{"formula": "6H-IrSrO3", "case": "neutral vacancy on the oxygen sublattice, oxygen-rich environment", "xc": "PBEsol", "E_form [eV]": 2.9}
{"formula": "Al2SiTe", "sg": "Pna2_1", "case": "(110) face", "xc": "r2SCAN", "remark": "may be polar", "surface energy [J m⁻²]": 0.7}
{"formula": "ScAgSn", "sg": "P-62m", "xc": "r2SCAN", "mean formation energy of a set of vacancies [eV]": 0.98}
{"formula": "B20 FeSi", "case": "(100) face, nonmagnetic calculation", "xc": "r2SCAN", "work function Φ [eV]": 4.6}
{"formula": "Pd2ThBaP2", "sg": "P6_3/mmc", "case": "(0001) face", "xc": "r2SCAN", "remark": "on (0001), next to Ba", "kinetic barrier to dissociation of surface-bound H2S with the r2SCAN meta-GGA [eV]": 0.04, "r2SCAN transition-state energy for H2S dissociation [eV]": -0.703}
{"formula": "WLiNa3O5", "sg": "P-1", "case": "(110) face", "xc": "r2SCAN", "ionization energy [eV]": 5.2}
{"formula": "In2BeSe4", "sg": "I-4", "xc": "G0W0 with spin-orbit coupling", "calculated bandgap [eV]": 2.5}
{"formula": "VTa8Zn7O28", "sg": "P1", "xc": "PBE0", "remark": "the magnetic order is undecided", "maximum local magnetic moment [μ_B]": 2.12, "net magnetization [T]": 0.06}
{"formula": "BiAgRb2Cl6", "sg": "Fm-3m", "xc": "optB86b-vdW", "V/N [Å3/atom]": 31}
{"formula": "Ca5SrO6", "sg": "P-3m1", "xc": "G0W0 with spin-orbit coupling", "calculated bandgap [eV]": 6.1}
{"formula": "Ca2Mg7", "sg": "R-3m", "case": "(10-11) surface", "xc": "r2SCAN", "surface energy [J m⁻²]": 0.7}
{"formula": "Ni3Co8", "sg": "C2/m", "case": "(113) face", "xc": "r2SCAN", "surface energy [J m⁻²]": 2.3}
{"formula": "Ir5Mg3B2", "sg": "Pbam", "xc": "r2SCAN", "bulk elastic modulus [GPa]": 169}
{"formula": "Zn(IO3)2", "sg": "P21", "case": "(100) surface", "xc": "r2SCAN", "electron affinity χ from a semilocal functional [eV]": 3.88, "ionisation potential from a semi-local functional [eV]": 7.81}
{"formula": "Fe15Ti16Sc", "sg": "Fm-3m", "xc": "r2SCAN", "bulk elastic modulus [GPa]": 106}
{"formula": "AgLa3N", "sg": "Pnma", "case": "(010) face", "xc": "r2SCAN", "surface energy [J m⁻²]": 0.8}